Calculated properties

LDA run on ordered Hf₀.₅Zr₀.₅Se₂, ultrathin sheet, +2% uniaxial strain along the shortest lattice vector (remark: doubtful: the gap is so narrow that the bands may be inverted) finished: mean electron mass = 0.28 m_e
GGA-PBE run on AlScCu₂O₄ [#12] finished: mean electron mass = 0.63 m_e
GGA-PBE run on Ag₃PO₄ [#15], biaxial ε∥ = -2%, (010) plane finished: mean electron mass = 0.58 m_e
PBE+D3(BJ) run on SnTiS₄ [#164], biaxial ε∥ = +0.8%, (0001) plane (remark: doubtful: the gap is so narrow that the bands may be inverted) finished: mean electron mass = 0.70 m_e
vdW-DF-cx run on TaIrO4 [P21/c] (remark: doubtful: the gap is so narrow that the bands may be inverted) finished: mean electron mass = 0.95 m_e
rSCAN run on Ba2ZrPbO6 [P4/mmm], +2.4% biaxial strain in the (001) plane finished: mean electron mass = 0.22 m_e
revPBE run on Li2CuW2O8 [P-1], +1.5% uniaxial strain along [100] finished: mean electron mass = 1.26 m_e
r²SCAN run on ordered In₀.₂Ga₀.₆Al₀.₂P [#160], biaxial ε∥ = +1.5%, (0001) plane finished: mean electron mass = 0.19 m_e
GGA-PBEsol run on HfSiC₂ [#156], at the lattice parameters of TiSiC₂ finished: mean electron mass = 0.56 m_e
SCAN run on NbYO₄ [#115], external pressure of 15 GPa (remark: doubtful) finished: mean electron mass = 0.66 m_e
GGA-PBE run on Al₂ZnSiN₄ [#6] finished: mean electron mass = 0.31 m_e
WC run on AuK₅O₂I₂ [#55], external pressure of 2 GPa finished: mean electron mass = 0.86 m_e
GGA-PBE run on Ge2COS [Cc], +0.75% biaxial strain in the (001) plane finished: mean electron mass = 0.37 m_e
GGA-PBE run on ordered In₀.₅Al₀.₅Sb [#160] (remark: doubtful: the gap is so narrow that the bands may be inverted) finished: mean electron mass = 0.02 m_e
r²SCAN run on SnAlPbLaO₆ [#216] (remark: doubtful) finished: mean electron mass = 0.85 m_e
LDA run on tetragonal YLiO₂ [#141] finished: mean electron mass = 0.48 m_e
GGA-PBE run on InGa2AlO6 [Cm], at 12 GPa finished: mean electron mass = 0.25 m_e
GGA-PBE run on Cu2InScO4 [P-3m1], +0.75% biaxial strain in the (11-20) plane finished: mean electron mass = 0.47 m_e
LDA run on cubic SnCsBr₃, biaxial ε∥ = +1%, (110) plane (remark: doubtful: the gap is so narrow that the bands may be inverted) finished: mean electron mass = 0.07 m_e
r²SCAN run on CuCrO2 [C2/m], +2.4% uniaxial strain along [001], other dimensions held finished: mean electron mass = 0.85 m_e
LAK run on TiCa₂SiO₆ [#123], under uniaxial strain of +0.5% in the [110] direction (remark: doubtful) finished: mean electron mass = 0.63 m_e
mBJ run on ordered Ba₀.₅Sr₀.₅HfO₃ [#38], biaxial ε∥ = -1%, (001) plane finished: mean electron mass = 0.53 m_e
GLLB-SC run on ordered WS₀.₅Se₀.₅Te [#156], external pressure of 0.5 GPa (remark: doubtful) finished: mean electron mass = 0.57 m_e
PBE+D3 run on Li₂Na₂OS [#160] finished: mean electron mass = 0.38 m_e
vdW-DF2 run on Ga4TeSeS2 [P3m1], -0.8% biaxial strain in the (0001) plane (remark: doubtful: the gap is so narrow that the bands may be inverted) finished: mean electron mass = 0.14 m_e
GGA-PBE run on ordered Ge₀.₇₅Si₀.₂₅O₂ [#65], biaxial ε∥ = +1%, (100) plane finished: mean electron mass = 0.25 m_e
GGA-PBEsol run on Cu6TaVSe8 [P-4m2], +2% biaxial strain in the (001) plane, other dimensions held finished: mean electron mass = 1.37 m_e
r²SCAN run on ordered SnS₁.₂₅Se₀.₇₅ [#160] finished: mean electron mass = 0.37 m_e
GGA-PBEsol run on ordered Mg₀.₂₅Zn₀.₇₅O [#156], biaxial ε∥ = -1.6%, (0001) plane finished: mean electron mass = 0.20 m_e
GGA-PBE run on double perovskite InAgCs₂F₆ [#225], uniaxial strain ∥ [001]: +3%, transverse dimensions constant finished: mean electron mass = 0.44 m_e
LDA run on marcasite-type RuP₂ [#58] finished: mean electron mass = 0.66 m_e
SCAN run on Ta₂LuYO₈ [#3], biaxial ε∥ = +1.2%, (010) plane finished: mean electron mass = 1.89 m_e